We ran GGA-PBE on ordered Hf0.75Zr0.25O2 [Pmm2, #25] and found that its largest Zr–ligand distance in the first coordination shell is 2.077 angstrom. We ran GGA-PBEsol on N2O3Zr3 [Cmcm, #63] (uniaxial strain ε = +1% along [001]) and found that its largest Zr–ligand distance in the first coordination shell is 2.327 angstrom and its mean lateral strain ε_lat is -0.241 %. We ran GGA-PBE on HfZrW3Ti3Si8 [Pmm2] (+1.2% biaxial strain in the (001) plane) and found that its largest Zr–ligand distance in the first coordination shell is 3.174 angstrom and its strain perpendicular to the (001) plane is -1.382 %. When HfZrV2Si2Ge2 [Pmm2] (-2.25% uniaxial strain along [001]) is calculated with GGA-PBEsol, the largest Zr–ligand distance in the first coordination shell is 2.925 angstrom and the mean lateral strain ε_lat is 0.795 %.